| crystal | space group | method | result |
|---|---|---|---|
| Ag₂RaO₄ | I4₁/a | DFT (r2SCAN) | silver electric field gradient (Vzz) 2.57 ×10²¹ V/m²; EFG asymmetry parameter η at the Ag site 0.78; radium electric field gradient (Vzz) 9.93 ×10²¹ V/m²; EFG asymmetry parameter η at the Ra site 0.00; oxygen electric field gradient (Vzz) -13.7 ×10²¹ V/m²; EFG asymmetry parameter η at the O site 0.81 |
| FeNb₂B₂ | Immm | DFT (r2SCAN) | boron electric field gradient (Vzz) 0.22 ×10²¹ V/m²; EFG asymmetry parameter η at the B site 0.51; B NQCC (absolute value) 0.215 MHz; highest NQR transition frequency for B 0.112 MHz |
| CaSHCl | C2/m | r2SCAN+rVV10 | calcium electric field gradient (Vzz) 1.27 ×10²¹ V/m²; EFG asymmetry parameter η at the Ca site 0.09; Ca NQCC (absolute value) 1.25 MHz; highest NQR transition frequency for Ca 0.268 MHz; hydrogen electric field gradient (Vzz) 2.29 ×10²¹ V/m²; EFG asymmetry parameter η at the H site 0.01 |
| CuNiY | Pmma | DFT (r2SCAN) | yttrium electric field gradient (Vzz) -3.91 ×10²¹ V/m²; EFG asymmetry parameter η at the Y site 0.23; nickel electric field gradient (Vzz) 1.77 ×10²¹ V/m²; EFG asymmetry parameter η at the Ni site 0.81; Ni NQCC (absolute value) 6.92 MHz; highest NQR transition frequency for Ni 3.82 MHz |
| Bi₃Pd₄Ca₂ | Cmce | DFT (r2SCAN) | calcium electric field gradient (Vzz) 1.78 ×10²¹ V/m²; EFG asymmetry parameter η at the Ca site 0.68; Ca NQCC (absolute value) 1.76 MHz; highest NQR transition frequency for Ca 0.359 MHz |
| In₃Au₂AgY₂Ba | Amm2 | DFT (r2SCAN) | silver electric field gradient (Vzz) 4.33 ×10²¹ V/m²; EFG asymmetry parameter η at the Ag site 0.64 |
| AlLi₂Na₃Si₂O₈ | Cmce | DFT (r2SCAN) | lithium electric field gradient (Vzz) 0.095 ×10²¹ V/m²; EFG asymmetry parameter η at the Li site 0.99; Li NQCC (absolute value) 0.092 MHz; highest NQR transition frequency for Li 0.053 MHz; aluminum electric field gradient (Vzz) 0.76 ×10²¹ V/m²; EFG asymmetry parameter η at the Al site 0.11 |
| Sr4Th3ZrN8 | R-3m | DFT (r2SCAN) | thorium electric field gradient (Vzz) 41.3 ×10²¹ V/m²; EFG asymmetry parameter η at the Th site 0.23; Th NQCC (absolute value) 3107 MHz; highest NQR transition frequency for Th 923 MHz; zirconium electric field gradient (Vzz) 3.17 ×10²¹ V/m²; EFG asymmetry parameter η at the Zr site 0.00 |
| CuRh₄Nb₅ | P4/mmm | DFT (r2SCAN) | copper electric field gradient (Vzz) -1.61 ×10²¹ V/m²; EFG asymmetry parameter η at the Cu site 0.00; Cu NQCC (absolute value) 8.56 MHz; highest NQR transition frequency for Cu 4.28 MHz |
| Cu₂Ag₃Se₄ | P1̄ | DFT (r2SCAN) | copper electric field gradient (Vzz) 3.37 ×10²¹ V/m²; EFG asymmetry parameter η at the Cu site 0.09; Cu NQCC (absolute value) 17.9 MHz; highest NQR transition frequency for Cu 8.98 MHz |
| NbV2 | P63/mmc | DFT (r2SCAN) | niobium electric field gradient (Vzz) 3.08 ×10²¹ V/m²; EFG asymmetry parameter η at the Nb site 0.00; Nb NQCC (absolute value) 23.8 MHz; highest NQR transition frequency for Nb 3.97 MHz |
| SrCa3N | P21/c | r2SCAN+rVV10 | strontium electric field gradient (Vzz) 3.99 ×10²¹ V/m²; EFG asymmetry parameter η at the Sr site 0.50; Sr NQCC (absolute value) 29.4 MHz; highest NQR transition frequency for Sr 4.81 MHz; nitrogen electric field gradient (Vzz) -1.93 ×10²¹ V/m²; EFG asymmetry parameter η at the N site 0.90 |